{"compound": "gas-phase dissociative ionization e⁻ + CoCp(CO)(CNMe) → Co(CO)(CNMe)⁺ + Cp + 2 e⁻", "system": "CNMe: methyl isocyanide", "method": "ωB97M-V//ωB97X-D3(BJ)", "remark": "not checked against measurements", "thermodynamic energy threshold E_thr at 0 K [eV]": 8.78}
{"compound": "m-HfO2(010) between two W(110) contacts (5.6 extra O/nm²)", "system": "C on O's site (1.5 Å outside the electrode's outer plane; nearest its centre are C at 0.0 Å, W at 2.0 Å and W at 2.1 Å) in a stack", "method": "PBEsol on r²SCAN geometries", "remark": "atoms' shifts narrowly missed their lab check; one small model of the interface", "initial-state ΔBE(O 1s) due to the defect (avg. of 2 atoms, lower ΔBE of 2 site types 2.9 Å from defect center) [eV]": 0.06, "defect-induced initial-state O 1s binding-energy shift for one atom 2.9 Å from the defect center (higher-valued of 2 site types at that distance) [eV]": 0.18, "initial-state ΔBE(O 1s) due to the defect (avg. of 2 atoms, lower ΔBE of 2 site types 3.0 Å from defect center) [eV]": -0.17, "defect-induced initial-state O 1s binding-energy shift for one atom 3.0 Å from the defect center (higher-valued of 2 site types at that distance) [eV]": -0.09, "defect-induced initial-state ΔEB(W 4f) for one atom at a distance of 3.4 Å from the defect center [eV]": 0.06, "defect-induced initial-state ΔEB(W 4f) for one atom at a distance of 3.5 Å from the defect center [eV]": 0.05}
{"compound": "4H-silicon carbide", "space_group": "No. 186", "system": "Mg_{Si}-O_{C} pair, 4H polytype, charge -1, spin 1/2, on the hexagonal site of C and the quasi-cubic site of Si, about Cs symmetry, nucleus: O with 2 Si at 1.75 Å and 1 Mg at 2.05 Å, part of the defect, 2.59 Å from the atom with the most spin", "method": "r²SCAN on HSE06 geometries", "remark": "in a test radical the isotropic part was over 25% off the all-electron value", "isotropic hyperfine interaction with the oxygen-17 nucleus [MHz]": -51.8, "uniaxial hyperfine constant b of the oxygen-17 nucleus (A∥ = a + 2b) [MHz]": -3.00}
{"compound": "MgO (magnesia)", "space_group": "No. 225", "system": "Tc_{Mg} center, charge +1, spin 1, about D4h symmetry, nucleus: O with 1 Tc at 2.12 Å and 5 Mg at 2.12 Å, 2.12 Å from the atom with the most spin, mean of 4 alike", "method": "DFT-HSE06", "smallest-magnitude principal value of the ¹⁷O hyperfine tensor [MHz]": 2.46, "¹⁷O A-tensor eigenvalue of intermediate magnitude [MHz]": 3.44, "¹⁷O A-tensor eigenvalue of largest magnitude [MHz]": -6.52, "core spin-polarisation contribution to A_iso(¹⁷O) [MHz]": 1.29}
{"compound": "PH3 adsorbed on hydroxylated monoclinic ZrO2(-111), with 2.3 terminal OH, 2.3 bridging OH and 2.3 H2O per nm²", "system": "coverage 0.75 per nm², intact", "method": "r²SCAN+rVV10", "shortest P(adsorbate)-Zr(surface) bond length [Å]": 2.91, "largest change in P-H bond length on adsorption [Å]": -0.009}
{"compound": "N2H4* → NH2NH* + H* on Ru(10-15) at a TMM precoverage of 2.2 nm⁻²", "system": "1.35 nm² cell, tmm: trimethylenemethane", "method": "harmonic transition-state theory on rev-vdW-DF2", "remark": "this method missed its lab check on clean surfaces' barriers; the layer rearranges into a lower form than its reference; the layer has a lower arrangement that the search missed; counts from the reactant's rearranged layer; the search may have missed a lower arrangement of the layer", "log10 of the forward rate constant in s⁻¹ at 200 °C": 9.0, "log10 of the forward rate constant in s⁻¹ at 300 °C": 9.8, "log10 of the forward rate constant in s⁻¹ at 400 °C": 10.3, "log10 of the reverse rate coefficient in s⁻¹ per surface site at 300 °C, for unit coverages of the reacting species": 4.6}
{"compound": "self-trapped holes (a peroxide at charge +2) in amorphous InGaZnO4 (cooled at 3 K/ps)", "system": "on atoms within a few Å of an O site at the top of the valence band, originally bonded to Ga at 1.86 Å, Zn at 2.01 Å, Ga at 2.08 Å, Zn at 2.16 Å, Fermi level at the conduction band minimum, against the perfect film", "method": "DFT-HSE06", "remark": "a learned potential made the glass; not checked against measurements, and a related check on crystals missed; one site in one model", "energy of formation for charge state +2 [eV]": 3.08}
{"compound": "bare Ni(111)", "system": "C atom (in C6H5CoO; bonded to O and Co, and to 3 Ni of the surface) of the adsorbed product of the step CoCp(CO)2 → Co(C5H5)(CO)* + CO*, coverage 1.20 per nm²", "method": "PBEsol ΔSCF on r²SCAN+rVV10 geometries", "remark": "its lab check passed, but had no case like this; the product may have lower forms", "BE(C 1s) relative to the Fermi edge with single-line experimental calibration [eV]": 285.41}
{"compound": "an antiparallel bilayer of MgBr2 in AbC AcB stacking", "system": "sites lettered from the bottom, anions in capitals", "method": "rev-vdW-DF2", "remark": "not checked against measurements", "change in electrostatic potential from the bottom vacuum to the top vacuum [mV]": -1.8, "rigid-layer shear mode frequency [cm⁻¹]": 14.4, "interlayer breathing mode frequency in the rigid-layer approximation [cm⁻¹]": 31.2, "electrostatic potential offset Δφ of the upper layer relative to the lower (averaged over atomic positions) [mV]": -1.6}
{"compound": "Ir(cyclo[CH2CH2CHCHCH2CHCHCH])(EtCp)* ⟶ Ir(EtCp)* + cyclo[CH2CH2CHCHCH2CHCHCH]* over iridium(100)", "method": "harmonic transition-state theory on r²SCAN+rVV10//rev-vdW-DF2", "remark": "the same calculation in rev-vdW-DF2 missed its lab check on barriers; an adsorbate's ring lies on the surface, and has nearly left its metal; DFT didn't follow the whole path", "log10 of the forward rate constant in s⁻¹ at 200 °C": -1.2, "log10 of the forward rate constant in s⁻¹ at 300 °C": 1.3, "log10 of the forward rate constant in s⁻¹ at 400 °C": 3.1}
{"compound": "Ge(111), with one H on each top Ge atom", "system": "etch step (*Ge)3GeH + Br2(g) → (*Ge)3GeBr + HBr(g) (Br2 replacing H), 1.25 nm² cell", "method": "HSE06-D3(BJ)//r²SCAN+rVV10", "remark": "its k-points omit Γ, so the gap may be too wide", "calculated E_gap (thin slab, incl. surface states, before reaction) [eV]": 1.82, "energy of the highest occupied state of the initial slab, referenced to vacuum [eV]": -4.88, "slab LUMO energy vs. vacuum before the reaction step [eV]": -3.06, "calculated thin-slab band gap including surface states after the reaction step and removal of any gaseous product [eV]": 1.82, "highest occupied orbital energy ε_HOMO of the slab relative to E_vac (post-step, any volatile product removed) [eV]": -5.16, "position of the slab's lowest empty electronic level after the step and loss of any gaseous product (vacuum level set to zero) [eV]": -3.34}
{"compound": "F-terminated m-HfO2(-111) (18.3 F nm⁻²)", "system": "N atom (bonded to 3 C, and to Hf of the surface) of intact adsorbed NMe3, adsorbate coverage of 0.76 per nm²", "method": "r²SCAN ΔSCF on r²SCAN+rVV10 geometries", "remark": "its lab check passed, but had no case like this; the surface is metastable, as it has a lower form; a bond of the surface opens", "BE(N 1s) relative to E_vac of the surface prior to adsorption (single-line experimental calibration) [eV]": 406.67}